At the DFT-r2SCAN level, Hf at the Ti position in TiRhCu4 in F-43m, No. 216 (1 of 4 replaced) shows a density of states N(E) averaged over approximately EF ± 0.4 eV of 0.609 states/eV per atom.
At the DFT-r2SCAN level, a neutral Ga-on-P antisite (site 1 of 4) in GaAl5P4As2 in P3m1 (36-atom cell, from the pure elements) shows a formation enthalpy of 3.82 eV.
At the DFT-r2SCAN level, a neutral Pd vacancy in Rb2PdF3Br in Amm2, No. 38 (supercell size: 28 atoms) shows a total spin moment ms of the cell of 2 μ_B and a maximum atom-resolved spin moment of 0.518 μ_B.
According to r2SCAN+D4, a neutral Si vacancy in a sheet of AlPSiS (48-atom cell, from the pure elements) has a formation enthalpy of 1.91 eV.